Calculated properties

La6Cu2SiGeSe14 in P3, No. 143 / PET-MAD-S 1.6 (machine-learned potential) (remark: without LO-TO splitting) / highest-frequency Γ mode without LO–TO splitting: 432 cm⁻¹
Ga4NP2Sb in R3m, No. 160 / r²SCAN (remark: without LO-TO splitting) / highest-frequency Γ mode without LO–TO splitting: 616 cm⁻¹
WAlO4 in Cmmm, No. 65 / MACE-MPA-0 (machine-learned potential) (remark: doubtful: it relaxed to a cell whose proportions differ from the given one's by over 8%; without LO-TO splitting) / highest-frequency Γ mode without LO–TO splitting: 757 cm⁻¹
NbCo3Al2 in P4/mmm, No. 123, pressure: 5 GPa / PBEsol (remark: without LO-TO splitting) / highest-frequency Γ mode without LO–TO splitting: 402 cm⁻¹
Y2PdAg in Fm-3m / MACE-MPA-0 (machine-learned potential) (remark: without LO-TO splitting) / highest-frequency Γ mode without LO–TO splitting: 121 cm⁻¹
AuBiO4 in I-4, No. 82 / PBEsol (remark: without LO-TO splitting) / highest-frequency Γ mode without LO–TO splitting: 576 cm⁻¹
Ga5PAs4 in I-4m2, No. 119, (001) in-plane biaxial strain of -0.8% / GFN1-xTB (tight binding) (remark: without LO-TO splitting) / highest-frequency Γ mode without LO–TO splitting: 318 cm⁻¹
LuCo2BGe in I4mm, No. 107 / PBEsol (remark: without LO-TO splitting) / highest-frequency Γ mode without LO–TO splitting: 505 cm⁻¹
ScInN2 in Pmmn, No. 59, pressure: 4 GPa / PBEsol (remark: without LO-TO splitting) / highest-frequency Γ mode without LO–TO splitting: 582 cm⁻¹
CdMg2SeTe2 in I-4m2, No. 119 / PET-OMAD-S (machine-learned potential) (remark: without LO-TO splitting) / highest-frequency Γ mode without LO–TO splitting: 276 cm⁻¹
LaScCu2 in P4/mmm, No. 123, in the LaScZn2 lattice / PBEsol (remark: without LO-TO splitting) / highest-frequency Γ mode without LO–TO splitting: 179 cm⁻¹
MgZn4S5 in R3m, No. 160 / PET-OMAD-S (machine-learned potential) (remark: without LO-TO splitting) / highest-frequency Γ mode without LO–TO splitting: 403 cm⁻¹